MgScGaSe4 in P222
functional: LDA
reciprocal of the direction-averaged inverse hole effective mass: 1.423 m_0
Hill-averaged shear modulus GH: 10.20 GPa
Young's modulus (Voigt–Reuss–Hill average): 27.94 GPa
highest Gamma-point phonon wavenumber of the calculated cell: 305.5 cm^-1
Poisson's ratio from the Hill-averaged bulk and shear moduli: 0.370
longitudinal wave velocity of the polycrystalline aggregate: 3.438 km s⁻¹

Sb2GeO5 in Cmc21
functional: r2SCAN
remark: doubtful
reciprocal of the direction-averaged inverse hole effective mass: 1.817 m_0

Cs10AgAuO4Te2 in I4/mmm
functional: PBEsol
remark: doubtful
reciprocal of the direction-averaged inverse hole effective mass: 1.694 m_0

Tl4Ga4S6TeSe in Cm
functional: PBEsol
remark: doubtful
reciprocal of the direction-averaged inverse hole effective mass: 1.438 m_0

YGaO3 in R-3c
functional: rSCAN
reciprocal of the direction-averaged inverse hole effective mass: 1.167 m_0

USeO5 in P21/m, two-dimensional crystal, 1-layer slab
functional: r²SCAN+D3(BJ)
reciprocal of the direction-averaged inverse hole effective mass: 2.471 m_0

In2GaAl2As5 in C2
functional: r2SCAN
reciprocal of the direction-averaged inverse hole effective mass: 0.168 m_0

BaCrO4 in I41/amd
functional: r2SCAN
remark: doubtful
reciprocal of the direction-averaged inverse hole effective mass: 5.742 m_0

LiZrPtGa in F-43m
functional: BEEF-vdW
remark: doubtful
reciprocal of the direction-averaged inverse hole effective mass: 0.777 m_0

Ba2CaPbSe4 in P2/m
functional: PBEsol
remark: doubtful
reciprocal of the direction-averaged inverse hole effective mass: 0.552 m_0

Ag2GaAlO4 in I-4
functional: LDA
remark: doubtful: the gap is so narrow that the bands may be inverted
reciprocal of the direction-averaged inverse hole effective mass: 2.494 m_0

Ba4N2BrI in C2/m
functional: HSE06
remark: doubtful
reciprocal of the direction-averaged inverse hole effective mass: 1.582 m_0

Ba2SeH2 in P-3m1
functional: GLLB-SC
reciprocal of the direction-averaged inverse hole effective mass: 0.901 m_0

ordered Hf0.25Zr0.75Se2 in P1
functional: PBEsol
reciprocal of the direction-averaged inverse hole effective mass: 0.261 m_0
excess enthalpy over a mechanical mixture of Pca21 ZrSe2 and Pca21 HfSe2: -0.058 meV atom⁻¹

Hf2Pt3S7Se3 in Cm
functional: rVV10
reciprocal of the direction-averaged inverse hole effective mass: 0.327 m_0
Hill-averaged shear modulus GH: 17.54 GPa
Young's modulus (Voigt–Reuss–Hill average): 45.76 GPa
Poisson's ratio from the Hill-averaged bulk and shear moduli: 0.304

CdHg3Ge2Te8 in C2
functional: PBEsol
reciprocal of the direction-averaged inverse hole effective mass: 0.125 m_0
excess enthalpy over a mechanical mixture of I-42m Hg2GeTe4 and I-42m Cd2GeTe4: 0.449 meV atom⁻¹